According to ωB97M-V//ωB97X-D3(BJ), the gas-phase dissociative ionization e⁻ + SnH2(NHMe2) → SnH(NHMe2)⁺ + H + 2 e⁻ (remark: not checked against measurements) has a thermochemical threshold energy at 0 K of 8.68 eV.
At the r2SCAN level, B2 MgAu (Pm3̄m, no. 221) (remark: not checked against measurements) shows a ballistic conductance per area (across the (001) plane) of 0.818 ×10¹⁵ S/m², a ballistic conductance per area (across the (110) plane) of 0.851 ×10¹⁵ S/m², a ballistic conductance per area (across the (111) plane) of 0.897 ×10¹⁵ S/m² and a ballistic conductance per area (mean over all planes) of 0.853 ×10¹⁵ S/m².
According to optB88-vdW//r2SCAN+rVV10, the reaction SiMe3Cl → SiC3H9* + Cl* (SiMe3Cl = chlorotrimethylsilane) on clean TiN(100) surface (1.16 nm² cell) (remark: not checked against measurements) has a reaction energy (from the separated reactants to the adsorbed products, with the surface annealed) of -1.28 eV.
According to HSE06-D3//r2SCAN+rVV10, Ru(EtCp)2 adsorbed on amorphous SiO2 with 2.1 OSiMe3 and 2.1 OH per nm² (coverage 0.69 per nm², intact) (remark: not checked against measurements; one small patch, and a learned potential made the glass) has an adsorption energy (negative if bound) of -0.92 eV.
At the ωB97X-D3(BJ) level, gaseous InMe⁺ (doublet, cation of: methylindium) shows a Hirshfeld charge on the In atom of 0.84 e, a Hirshfeld charge on the methyl ligand of 0.16 e, a Hirshfeld spin population on the In atom of 0.41 and a Hirshfeld spin population on the methyl ligand of 0.58.
According to LAK + Boltzmann transport with a constant relaxation time, Cu3AsSe4 (I-42m) (r2SCAN structure) (remark: the same calculation in r2SCAN missed its lab check on Hall coefficients for a constant mean free path; a component's sign depends on the scattering that is assumed) has an ordinary weak-field Hall coefficient at 295 K (negative if electron-like) (field along a) of -0.555 ×10⁻¹⁰ m³/C, an ordinary weak-field Hall coefficient at 295 K (negative if electron-like) (field along c) of -11.8 ×10⁻¹⁰ m³/C and an ordinary weak-field Hall coefficient at 295 K (negative if electron-like) (averaged over directions) of -4.31 ×10⁻¹⁰ m³/C.
According to HSE06, an interstitial Co atom next to Al on a lattice site (Coᵢ–Al(Si)) in Si (in its lowest form at each charge) has a lowest principal value of the elastic dipole (positive if it expands the crystal) (charge 0) of 4.3 eV, a middle principal value of the elastic dipole (positive if it expands the crystal) (charge 0) of 4.3 eV and a highest principal value of the elastic dipole (positive if it expands the crystal) (charge 0) of 6.4 eV.
According to r2SCAN on r2SCAN+rVV10 geometries, a free-standing β-Ga₂O₃ (001) slab (C2/m phase) with 6 cation layers (indexed on a 12.2 × 3.0 × 5.8 Å cell, 2×1 cell, with 2 × (O replaced by 2 F) on each face per 37 Å² cell) (remark: not checked against measurements) has a surface energy (mean of both faces, relative to the crystal and free HF and H2O at 0 K) of -0.34 J/m², an energy relative to the bulk β (C2/m) phase and free HF and H2O at 0 K of -64.9 meV per cation, an energy change from the bare film (per O replaced by 2 F, taking up HF and giving off H2O, negative if favorable) of -2.265 eV and a magnitude of the difference between its faces' vacuum levels of 0.00 eV.
According to RPBE, substitutional S on the Al site at the Σ3 (111)[11̄0] symmetric tilt grain boundary of CsCl-type RuAl (one solute atom per 0.62 nm²) (remark: not checked against measurements) has a segregation energy from a substitutional site in bulk RuAl (negative if bound) (most stable site) of -0.50 eV.
According to PBEsol, perovskite-structured KNbO₃ ((001) film at +1% biaxial strain, space group Amm2) (remark: not checked against measurements) has a lowest zone-center optical phonon (20-atom cell, no LO-TO splitting) of 65 cm-1 and a highest zone-center optical phonon (20-atom cell, no LO-TO splitting) of 883 cm-1.
According to r2SCAN, Ge1 N1 V3 (Cmcm, no. 63) (r2SCAN structure, axes a < c < b) (remark: a lower, magnetic state may exist) has a ballistic conductance per area (across the (111) plane) of 0.640 ×10¹⁵ S/m².
At the RPBE on rescaled rev-vdW-DF2 geometries level, a layer of atomic O on the Si-terminated CoSi2(111) surface (4.0 O atoms/nm²) (remark: the same calculation in rev-vdW-DF2 missed its lab check on pure metals; the thin clean slab is slightly more stable with its upper planes slid) shows a mean adsorption energy per O atom (O taken from gaseous H2O minus H2, negative if exothermic) of 0.05 eV.
According to rev-vdW-DF2, an antiparallel bilayer of PtSe2 on HfSe2 in AbC CbA stacking (sites lettered from the bottom, anions in capitals, strained to a common lattice) (remark: not checked against measurements) has an electrostatic potential step (vacuum above minus below) of 124.7 mV.
At the RPBE on rescaled r2SCAN geometries level, a freestanding [100]-oriented nanowire, 1.32 nm in diameter, of Au (Fm3̄m, no. 225) (32 atoms per repeat) (remark: not checked against measurements) shows an excess energy over the bulk crystal (0 K) of 0.246 eV/atom and an excess energy per nominal surface area (0 K) of 0.71 J/m².
At the r2SCAN+SOC level, Zr5Sb4 (P63/mcm) (r2SCAN structure) shows a mean Fermi velocity of 3.69 ×10⁵ m/s.
According to r2SCAN on HSE06 geometries, interstitial F in InGaZnO4 (P2/m) (Ga and Zn ordered in rows, charge 0, spin 1/2, about Cs symmetry, nucleus: Ga with 5 O at 1.90 to 2.00 Å, 2.0 Å from the atom with the most spin) has a quadrupole coupling eQVzz/h of ⁶⁹Ga of 10.4 MHz and a net spin on the atom (in its Voronoi cell) of -0.010 electrons.